Simulation summary

Formula; System; Theory; d_min(Bi–Mo) [Å]; Energy cost of deforming the sheet [eV]
lone Bi atom on a free-standing 1H-MoS2 sheet, one layer thick, with Re substituting for one Mo; at the transition state for passing through; r²SCAN+rVV10; 2.94; 8.56